Calculated properties

crystal & symmetry & case & method & remark & result \\
\hline
Tl$_{2}$HfF$_{6}$ & P$\bar{3}$m1 & - & r2SCAN0 & - & computed band gap 7.07 eV \\
YCuZn$_{3}$Te$_{5}$ & P3m1 & - & HSE06 & - & computed smallest direct gap 1.77 eV \\
scheelite-type sodium periodate & I4$_{1}$/a & - & HSE06 & - & computed smallest direct gap 3.95 eV \\
Li$_{3}$Ca$_{2}$Ni$_{3}$N$_{3}$ & P$\bar{6}$2m & - & r2SCAN & the magnetic order is undecided & largest atomic magnetic moment 0.44 Bohr magnetons; spontaneous magnetization 0.11 T; magnitude of the spin polarization at the Fermi level 4 %; energy gain of the FM state over the most stable alternative spin configuration 0.0 meV per magnetic atom \\
FeWCl$_{5}$ & C2/m & element: W & PBEsol+U+V (U and V by linear response) & - & largest magnetic moment on any atom calculated with PBEsol+U+V 3.58 Bohr magnetons \\
V$_{5}$F$_{17}$ & C2/m & - & r2SCAN+U & - & volume per atom 17.9 A^3/atom \\
WIrBeB3 & Pmc21 & - & r2SCAN & - & density 11.97 g/cm3; cohesive energy E$_{c}$ 6.44 eV per atom; DOS at the Fermi level 0.16 per eV per atom \\
magnesium metaborate & I$\bar{4}$ & - & r2SCAN & - & volume per atom 8.3 A^3/atom \\